formula; space group; system; theory; remark; result
cubic SmCo3B; Pm-3m; at the lattice parameters of SmRh3B; WC; doubtful; "density of states within about 0.2 eV of the Fermi level 2.349 states/eV per atom; spin polarisation near the Fermi level 88.78 %; largest spin moment on one atom 5.436 μB"
FeCo2Pb; Fm-3m; on the lattice of FeCo2Ga; HSE06; -; "density of states within about 0.2 eV of the Fermi level 0.104 states/eV per atom; spin polarisation near the Fermi level 99.98 %; shear modulus (Hill average) 112.2 GPa; Young's modulus (Hill average) 301.2 GPa; elastic constant C11 413.9 GPa; elastic constant C12 270.8 GPa"
SbS; C2/m; -; rVV10; -; density of states within about 0.2 eV of the Fermi level 0.139 states/eV per atom
monoclinic NbZnCd2In3; C2/m; -; r2SCAN+rVV10; -; density of states within about 0.2 eV of the Fermi level 0.245 states/eV per atom
tetragonal Ir4Hg3Si; I4/mmm; -; vdW-DF-cx; -; density of states within about 0.2 eV of the Fermi level 0.649 states/eV per atom
rhombohedral PtP; R-3m; -3% equibiaxial strain in (0001); r2SCAN; -; "density of states within about 0.2 eV of the Fermi level 0.483 states/eV per atom; mean Fermi velocity 6.436 10⁵ m/s; energy relative to the unstrained cell 10.44 meV/atom; mean in-plane stress, positive in tension 2.078 GPa"
monoclinic La2Au2CuPt3; Cm; -; vdW-DF3-opt2; -; density of states within about 0.2 eV of the Fermi level 0.330 states/eV per atom
tetragonal Fe3GaTl2; P4/mmm; -; WC; doubtful; "density of states within about 0.2 eV of the Fermi level 0.998 states/eV per atom; spin polarisation near the Fermi level -68.50 %"
trigonal Nb2Mo2CN3; P3m1; at 6 GPa; LDA; -; density of states within about 0.2 eV of the Fermi level 0.413 states/eV per atom
orthorhombic TiCuAl; Imma; -; OFR2; -; "density of states within about 0.2 eV of the Fermi level 0.574 states/eV per atom; spin polarisation near the Fermi level 1.32 %; largest spin moment on one atom 0.858 μB"
tetragonal Ti3NbCoAl5; P4mm; uniaxial strain ∥ [001]: -3%; PBEsol; -; "density of states within about 0.2 eV of the Fermi level 0.785 states/eV per atom; energy relative to the unstrained cell 6.537 meV/atom; uniaxial stress, positive in tension -3.831 GPa"
V2Ru3Ir3; R-3m; -; r2SCAN; -; density of states within about 0.2 eV of the Fermi level 0.764 states/eV per atom
tetragonal Ti4CoCu; P4/mmm; -0.5% equibiaxial strain in (110); r2SCAN; -; "density of states within about 0.2 eV of the Fermi level 0.592 states/eV per atom; spin polarisation near the Fermi level 2.44 %; largest spin moment on one atom 1.157 μB; energy relative to the unstrained cell 0.589 meV/atom; mean in-plane stress, positive in tension -1.087 GPa"
tetragonal ordered PbCdS1.5Se0.5; P4/mmm; -; HSE06; -; density of states within about 0.2 eV of the Fermi level 0.064 states/eV per atom
cubic CaPb3; Pm-3m; -; SCAN; doubtful; "density of states within about 0.2 eV of the Fermi level 0.469 states/eV per atom; mean Fermi velocity 4.895 10⁵ m/s"
rhombohedral ordered Hg0.75Cd0.25S0.5Se0.5; R-3m; at the lattice parameters of Pb3CdS2Se2; r2SCAN; -; density of states within about 0.2 eV of the Fermi level 0.530 states/eV per atom